{"compound": "Cl₂H₄MnO₂", "space_group": "C2/m, #12", "method": "rev-vdW-DF2", "remark": "not the ground state", "maximum site-projected spin moment [μB]": 4.463}